crystal	system	method	remark	most stable defect charge state with the Fermi energy at the amorphous Si3N4 valence-band edge [e]	q at EF = E_CBM of amorphous Si3N4 [e]
a Si dangling bond (backed by three N) with added S near the interface of SiO2 on Si3N4	6.8 Å into the amorphous Si3N4 from interface 1	HISS	one site in one model; shallow levels aren't counted; a lower structure may be missing; the passivant also bonds to other atoms; the passivant doesn't stay bonded at the defect; the defect moves or rebonds away from this site; its rebonding leaves an atom further out short of a bond	3	-3